| crystal | symmetry | theory | remark | result |
|---|---|---|---|---|
| Al₂ZnSc | P4/mmm, tetragonal | r2SCAN meta-GGA | - | G 76.2 GPa; Young's modulus 179 GPa; lateral contraction ratio ν 0.17; ρ 4.07 g/cm³; bulk modulus B 91.0 GPa; elastic anisotropy index Aᵁ 0.07 |
| SnZnTl₂Te₄ | I4̄2m, tetragonal | r2SCAN+rVV10 | - | elastic stiffness C11 42.4 GPa; elastic stiffness C12 19.1 GPa; elastic stiffness C13 17.1 GPa; elastic stiffness C33 64.8 GPa; elastic stiffness C44 17.3 GPa; elastic stiffness C66 15.2 GPa |
| Au₉Pd₂Ca₃ | Immm, orthorhombic | r2SCAN meta-GGA | - | DOS(EF) 0.34 per eV per atom |
| PbSc2Te4 | Cmcm | r2SCAN+rVV10 | - | volume 30.3 Å³/atom |
| Er₃PrS₆ | P2₁/m, monoclinic | r2SCAN shifted to the HSE06 gap | 4f levels left out | calculated optical absorption onset relative to Eg 0.68 eV; photon energy at which the direct absorption coefficient reaches 10 μm⁻¹ 3.86 eV; direct optical absorption coefficient α at λ = 589 nm 0.052 per μm; theoretical maximum power conversion efficiency of a 0.5 μm thick solar cell from direct absorption 10.2 % |
| C₆H₁₀N₄O₄ | P1̄, triclinic | HSE06 hybrid DFT | - | calculated bandgap 3.07 eV |
| TmLaO₃ | Pnma, orthorhombic | r2SCAN meta-GGA | - | G 74.0 GPa; Young's modulus 192 GPa; lateral contraction ratio ν 0.30; ρ 8.03 g/cm³; bulk modulus B 155 GPa; elastic anisotropy index Aᵁ 0.04 |
| HfBaP₂ | R3̄m, rhombohedral | HSE06 hybrid DFT | - | calculated bandgap 0.00 eV |
| C12H12ErNaO12 | C2221 | r2SCAN+rVV10 | - | DOS effective mass m*_DOS (holes) 5.6 m0; effective density of states for holes at T = 300 K 3.3e+20 cm^-3; energy separation between the two highest valence bands 0.28 eV |
| C₇H₅BF₂O₃ | P2₁/c, monoclinic | r2SCAN+SOC | - | SOC-induced valence-band spin splitting 0.00 meV; VB spin-splitting coefficient α 0.00 eV Å; conduction-band spin splitting 0.00 meV; conduction-band spin-splitting constant α 0.00 eV Å |
| SnNi₈La₃ | R3m, rhombohedral | r2SCAN meta-GGA | - | logarithmic volume derivative of the magnetic moment 4.55; bulk modulus B 114 GPa |
| Hf3Ir2Sn3 | P-62m | r2SCAN meta-GGA | - | free-carrier plasma frequency 3.66 eV; RMS Fermi velocity 4.64 ×10⁵ m/s; electrical resistivity times electron MFP 18.5 ×10⁻¹⁶ Ω m²; min. plasma freq. 3.07 eV; plasma frequency along the direction where it is highest 3.92 eV; product of bulk resistivity and mean free path (ρ0λ) along the optimal axis 15.8 ×10⁻¹⁶ Ω m² |